{"formula": "Ta on the Co site at the Σ11 (113)[1-10] symmetric tilt grain boundary in fluorite CoSi2", "case": "solute concentration at the boundary of 1 atom/0.94 nm²", "xc": "r2SCAN meta-GGA", "remark": "not checked against measurements", "solute binding energy at the most stable site relative to a substitutional site in bulk CoSi2, negative if bound [eV]": -1.76}